Calculated properties

A Ge_Al center in AlZn2Au2 (P2/c, #13) (1 out of 6) was studied in DFT-r2SCAN, where its electronic density of states near the Fermi level (within about 0.4 eV) equals 0.276 states/eV per atom.
Within DFT-r2SCAN, a neutral Va_Pd center (next to 2 Al and 10 Pd) in AlPd7 (Fm-3m, #225) (32-atom host supercell) is found to have an electronic density of states near the Fermi level (within about 0.4 eV) of 1.077 states/eV per atom.
IrLi6KO6 (R-3m, #166) was studied in DFT-PBEsol, where its electronic density of states near the Fermi level (within about 0.4 eV) equals 0.308 states/eV per atom, its degree of spin polarisation around EF equals -73.07 % and its maximum site-projected spin moment equals 0.971 μ_B.
CaTi2O4 (Cmcm) was studied in r2SCAN+SOC, where its electronic density of states near the Fermi level (within about 0.4 eV) equals 0.419 states/eV per atom.
Vanadium substituting for hafnium in MoHf2Ti2C5 (R-3m, #166) (1 out of 8) was studied in DFT-PBEsol, where its electronic density of states near the Fermi level (within about 0.4 eV) equals 0.277 states/eV per atom.
Within DFT-r2SCAN, Sn2GaCuO6 (R3, #146) (remark: doubtful: the average over energy may be far from the value at the Fermi level itself, and can even change the other way) is found to have an electronic density of states near the Fermi level (within about 0.4 eV) of 0.592 states/eV per atom.
A neutral Sn_i center in SnMnAgSe4 (Imma, #74) (28-atom host supercell) was studied in DFT-HSE06, where its electronic density of states near the Fermi level (within about 0.4 eV) equals 0.203 states/eV per atom, its degree of spin polarisation around EF equals 44.07 %, its net spin magnetisation per cell equals 16.47 μ_B and its maximum site-projected spin moment equals 4.279 μ_B.
A B_C center (site 1 of 2) in Al2Zr8C3N3 (P-3m1, #164) (1 out of 9) was studied in DFT-PBEsol, where its electronic density of states near the Fermi level (within about 0.4 eV) equals 0.312 states/eV per atom.
ZnPd2Y3 (P-3m1, #164) was studied in HISS, where its electronic density of states near the Fermi level (within about 0.4 eV) equals 0.522 states/eV per atom.
NiPd3Se8 (C2/m, #12) was studied in r2SCAN+rVV10, where its electronic density of states near the Fermi level (within about 0.4 eV) equals 0.386 states/eV per atom.
Within TM, Ta4ZnC2P (P-6m2) is found to have an electronic density of states near the Fermi level (within about 0.4 eV) of 0.309 states/eV per atom.
Within DFT-PBEsol, a neutral B interstitial in Au5Ag (Amm2) (36-atom cell) is found to have an electronic density of states near the Fermi level (within about 0.4 eV) of 0.285 states/eV per atom.
Within DFT-PBEsol, a neutral Va_Si center in Ag3SiTe4 (Pmn21, #31) (32-atom host supercell) is found to have an electronic density of states near the Fermi level (within about 0.4 eV) of 0.510 states/eV per atom.
Within HISS, a neutral B_i center in Al3Cu2Sr (Cmcm, #63) (24-atom host supercell) is found to have an electronic density of states near the Fermi level (within about 0.4 eV) of 0.250 states/eV per atom.
Within MS-PBEl, La2Co5B4 (Fmmm) is found to have an electronic density of states near the Fermi level (within about 0.4 eV) of 0.427 states/eV per atom.
Within DFT-HSE06, GaZnMg14 (P-6m2, #187) is found to have an electronic density of states near the Fermi level (within about 0.4 eV) of 0.319 states/eV per atom.